Within r2SCAN+rVV10, C9H13NO3 (space group No. 2) is found to have an E above hull of 120 meV atom⁻¹, a cohesion energy of 4.71 eV atom⁻¹ and a density of 1.51 g/cc.